Calculated properties

compound & symmetry & case & method & remark & result \\
\hline
Hf4CO & P2/m & - & HSE & - & volume per atom 16 Å³ per atom \\
Sr2CdSb2 & Cmc21 & +1% uniaxial strain along [001], other dimensions held & HSE & - & theoretical minimum direct energy gap 1.259 eV; E_strain 0.382 meV per atom; applied uniaxial stress (σ > 0 for tension) 0.360 GPa \\
MgCdO2 & R-3m & +2.4% biaxial strain in the (0001) plane & GGA-PBEsol & - & E_strain 9.970 meV per atom; half-trace of the in-plane stress tensor (compression negative) 5.942 GPa \\
monoclinic InYF4 & C2/c, No. 15 & - & r2SCAN+SOC & doubtful: it includes the strain energy of another functional's geometry & formation enthalpy -3.5 eV atom⁻¹ \\